Calculated properties

When Sb(0001) on NiGe(111) is calculated with r²SCAN+rVV10, the ideal work of separation (W_sep) is 0.88 J/m^2, the wetting angle θ is 0 deg and the equilibrium interface separation deq is 2.01 Å.

We ran r²SCAN+rVV10 on Pnma HfSi(110) on Ia-3 Gd2O3(110) and found that its shortest nearest-neighbour distance across the interface is 1.75 Å and its interface dipole potential is 2.51 eV.

We ran r²SCAN with hybrid band edges on an amorphous SiTiO₄ gate dielectric on InGaP₂ (remark: a learned potential made the glass; this method failed its lab check) and found that its conduction band discontinuity (SiTiO₄ relative to InGaP₂) is 1.81 eV and its valence band discontinuity (hole barrier) is 3.028 eV.

We ran HSE06 on Ge substituting for Ga at the As-terminated ErAs(001)/GaAs(001) interface (sheet concentration of 1.56×10¹⁴ atoms/cm²) (remark: a lone dopant may differ; an idealized interface; the same calculation in r2SCAN failed its lab check on Si and Ge) and found that its dopant energy on the Ga sublattice deep inside GaAs, relative to the primary interface site is 1.09 eV, its ΔE vs. main interface site (Ga site, GaAs atomic layer 4) is 0.23 eV and its substitutional impurity energy on the gallium site in the second atomic plane of GaAs, referenced to the principal interface site is 0.00 eV.

When the Ni₃Si(111)/ilmenite-type CaSnO₃(0001) interface is calculated with r²SCAN+rVV10 (remark: this method failed a lab check: work of separation), the separation work is 0.56 J/m^2.

When hydrogen interstitial at the interface between type-A CoSi₂(111) and Si(111) (sheet concentration of 1.95×10¹⁴ atoms/cm²) is calculated with r2SCAN (remark: an idealized interface; this method failed its lab check), the Schottky barrier height for electrons is 0.29 eV and the hole Schottky barrier height is 0.48 eV.

We ran HSE06 on Ga_In at the Au(001)/InP(001) interface (sheet concentration of 1.43×10¹⁴ atoms/cm²) (remark: an idealized interface; the same calculation in r2SCAN failed its lab check on Si and Ge) and found that its Schottky barrier height for electrons is 0.45 eV and its hole Schottky barrier height is 0.90 eV.

When the LiPb(01-12)/RbLaS₂(10-14) interface is calculated with r²SCAN+rVV10 (remark: this method failed a lab check: work of separation), the separation work is 0.51 J/m^2.

When Ge in place of Si at the interface of CoSi2(110) on Si(110) (1.59×10¹⁴ per cm²) is calculated with r2SCAN (remark: the contact is strongly strained; an idealized interface; this method failed its lab check), the energy on the substitutional site in the interior of Si relative to the main interface site is 0.01 eV, the energy change on moving the impurity from the main interface site to a lattice site in the fifth silicon atomic layer is 0.01 eV, the energy difference ΔE (substitutional site in the 3rd Si atomic plane minus main interfacial site) is 0.00 eV, the E_rel (substitutional, Si atomic layer 2, main interface site = 0) is 0.00 eV, the energy with respect to the main interfacial site when replacing Si in the first atomic layer of silicon is 0.02 eV and the dopant energy on the Si sublattice deep inside CoSi₂, relative to the primary interface site is 0.67 eV.

We ran r²SCAN+rVV10 on the Cu₃Al(001)/ZnGeP₂(110) interface (remark: this method failed a lab check: work of separation) and found that its separation work is 1.58 J/m^2.

When Fm-3m CaF2(110) on F-43m AlAs(110) is calculated with r²SCAN+rVV10 with HSE06 band edges, the hole barrier from CaF₂ into AlAs is -5.66 eV and the electron barrier from AlAs into CaF₂ is 1.85 eV.

When Al impurity on the Ga site at the Pt(311)/GaN(10-10) interface (sheet concentration of 2.02×10¹⁴ atoms/cm²) is calculated with HSE06 (remark: an idealized interface; the same calculation in r2SCAN failed its lab check on Si and Ge), the impurity segregation energy (interface minus bulk GaN) is -0.08 eV and the n-type SBH modulation by the interfacial dopant, relative to the undoped contact is 0.02 eV.

When Ir(111) on HfGeO₄(112) is calculated with r²SCAN+rVV10, the equilibrium interface separation deq is 1.74 Å.

We ran r²SCAN+rVV10 on Cu(111) on WSi₂(101) and found that its ideal work of separation (W_sep) is 3.36 J/m^2, its min(W_sep, 2γ_metal) is 3.36 J/m^2, its wetting angle θ is 35 deg and its equilibrium interface separation deq is 1.80 Å.

When Si→As substitution at the PtSi(001)/Si(001) junction interface (sheet concentration of 0.84×10¹⁴ atoms/cm²) is calculated with r2SCAN (remark: a nearly equal site gives another shift; the Fermi level reaches a band edge; an idealized interface; this method failed its lab check), the n-type SBH modulation by the interfacial dopant, relative to the undoped contact is -0.15 eV.

We ran r²SCAN+rVV10 on the In(101)/ScPO₄(100) interface and found that its shortest nearest-neighbour distance across the interface is 2.51 Å and its interface dipole potential is -0.09 eV.

When In substituting for Si at the MoSi₂(110)/Si(111) interface (sheet concentration of 1.95×10¹⁴ atoms/cm²) is calculated with r2SCAN (remark: an idealized interface; this method failed its lab check), the Schottky barrier height for electrons is 0.30 eV and the hole Schottky barrier height is 0.48 eV.

We ran r2SCAN on crystalline NbVN₂/amorphous HfSiO₄, with 4.5 interfacial O atoms per nm² (remark: a learned potential made the glass; this method failed its lab check) and found that its effective workfunction Φ_eff is 5.679 eV.

When monolayer ZrNCl on Rh(110) is calculated with r²SCAN+rVV10 with HSE06 band edges (remark: this method failed a lab check: a barrier's change between two contacts, against spectra), the electron barrier height is 0.098 eV and the hole barrier height is 2.784 eV.

We ran r²SCAN+rVV10 with HSE06 band edges on TbTe(100) on SnS₂(0001) (remark: this method failed a lab check: a barrier's change between two metals on one substrate; 4f levels left out) and found that its electron barrier height is 0.29 eV and its hole barrier height is 1.99 eV.

We ran r²SCAN+rVV10 on Im-3m Cr(100) on P42/mnm MnO2(100) (remark: this method failed a lab check: work of separation) and found that its separation work is 3.84 J/m^2.

When the NbN–Ge(001) interface is calculated with r²SCAN with HSE06 band edges (remark: this method failed its lab check), the electron barrier height is 0.67 eV and the hole barrier height is -0.02 eV.

We ran r²SCAN+rVV10 with HSE06 band edges on GeS(001)/ThCu₂P₂(0001) and found that its hole barrier from GeS into ThCu₂P₂ is -0.80 eV and its electron barrier from ThCu₂P₂ into GeS is 0.54 eV.

When W(110) on baddeleyite-type HfO₂(001) is calculated with r²SCAN+rVV10 (remark: this method failed a lab check: a work of adhesion's change between two substrates), the ideal work of separation (W_sep) is 2.19 J/m^2, the min(W_sep, 2γ_metal) is 2.19 J/m^2 and the wetting angle θ is 116 deg.